Simulation summary

compound  symmetry  system  theory  remark  result
zb-Al0.67Sc0.33N:B with B on 12.5% of cation sites  -  unstressed, disorder represented by a single Al26Sc16B6N48 quasirandom cell  PBEsol  not checked against measurements  cell length a 4.459 Å
hcp Ru(0001) / melt-quenched TiN (thickness ≈ 5 Å) / hcp Ru(0001) trilayer  -  ensemble mean of 3 small samples, stack listed upward from the bottom, close-packed rows parallel  r2SCAN  this method missed its lab check; a learned potential made the glass; the film has reacted with the leads  rigid work of separation at the weakest rigid cut 4.04 J/m^2; relaxed work of separation at the weakest rigid cut 2.95 J/m^2
AlN(0001) surface terminated by NH2 on three quarters of the top Al and by NH3 on the remaining quarter  -  reaction N-H* + Hf(MeCp)2Me2 → N-Hf(MeCp)Me2* + MeCpH (Hf(MeCp)2Me2 = dimethylbis(methylcyclopentadienyl)hafnium), 1.00 nm² supercell  r2SCAN+rVV10  crowded by its periodic images; the polar slab has an unscreened field  Bader atomic charge of the Hf atom taking part in the reaction, at the transition state 2.25 e
amorphous gallium-zinc oxide (2:1 Ga:Zn)  -  Ga atom (neighbours O at 1.83, 1.88, 2.03 and 2.20 Å; nearest metal Ga at 2.74 Å; 1.86 Å from the defect) at an O vacancy (charge +1; the missing O was bonded to 3 Ga; nearest metals Ga at 1.6 Å, Ga at 1.9 Å, Ga at 2.1 Å, Zn at 3.2 Å and Ga at 3.2 Å)  r2SCAN  not checked against measurements; a learned potential made the glass; this method's Ga and In couplings were 30 to 70% too small in two measured radicals; the isotropic part lacks core polarization; this form is never the stable one in HSE06  ⁶⁹Ga isotropic hyperfine coupling constant 1402 MHz; smallest-magnitude principal value of the ⁶⁹Ga hyperfine tensor 1357 MHz; ⁶⁹Ga hyperfine principal value (intermediate in magnitude) 1361 MHz; gallium-69 principal hyperfine parameter A of largest magnitude 1488 MHz
SiF2/PtSi(011), Si-terminated, axes b < a < c  -  -  detailed balance with unit sticking on rev-vdW-DF2  this method missed its lab check on binding energies  log10 of the desorption rate constant in s⁻¹ at 200 °C -2.4; log10 of the desorption rate constant in s⁻¹ at 300 °C 0.9; log10 of the desorption rate constant in s⁻¹ at 400 °C 3.3
gaseous [LiF]2  -  name: lithium fluoride dimer  B2GP-PLYP-D3(BJ)//ωB97X-D3(BJ)  not checked against measurements  vertical IP 12.26 eV; first adiabatic ionization energy 10.58 eV
gaseous CH2FCH2F⁺  -  doublet, cation of: 1,2-difluoroethane  ωB97X-D3(BJ)  -  Hirshfeld charge on each F atom 0.06 e; Hirshfeld (stockholder) charge of each CH2 group 0.44 e; Hirshfeld spin population ρ_spin of each F 0.14; Hirshfeld spin population of each CH2 fragment 0.36
the gas-phase dissociative electron attachment e⁻ + SnH2Et → SnH2⁻ + C2H5  -  -  PBE0-D3(BJ)//ωB97X-D3(BJ)  not checked against measurements  thermodynamic threshold (T = 0 K) 0.33 eV
Si DB with three O nearest neighbours near the Si(001)/SiO2 interface (model #2)  -  2.6 Å into the amorphous SiO2 from interface 1, total charge 0, reaction: Si-H + H2O → Si-OH + H2  HISS + transition-state theory with a kT/h prefactor  one path at one site in one model; the products have a lower arrangement; not checked against measurements  log10 of the backward rate constant in s⁻¹, including ZPE correction, at 125 °C -22.2; log10 of the backward rate constant in s⁻¹, including ZPE correction, at 400 °C -7.6
the gas-phase reaction [InH2(OiPr)]2 → 2 InH2(OiPr)  -  -  a collision-limit estimate on ωB97M(2)//PBE0-D3(BJ)  not checked against measurements  log10 k∞ (s⁻¹), upper bound, 200 °C -3.3; log10 k∞ (s⁻¹), upper bound, 300 °C 0.9; log10 k∞ (s⁻¹), upper bound, 400 °C 3.8
GaAs(110) (clean surface)  -  N atom (in C6H18HfN3; bonded to 2 C and Hf, and to Ga of the surface) of the adsorbed product of the step Hf(NMe2)4 → Hf(NMe2)3* + NMe2*, surface coverage 0.74 nm⁻²  HSE06 ΔSCF on r2SCAN+rVV10 geometries  its lab check passed, but had no case like this; the product may have lower forms  N 1s XPS binding energy referred to the vacuum level of the surface before adsorption and calibrated to a single measured peak 403.92 eV
beta-Ga2O3  C2/m  H on O's site, threefold (two tetrahedral Ga neighbors) O site, charge +1  PBEsol  -  distance between H and its 2 nearest Ga neighbours 1.74 Å; harmonic hydrogen–gallium stretch constant for the 2 closest gallium atoms 2.6 eV/Å²; separation between hydrogen and its 3rd closest neighbouring gallium atom 2.45 Å; spring constant for stretching between hydrogen and the 3rd closest gallium atom -0.7 eV/Å²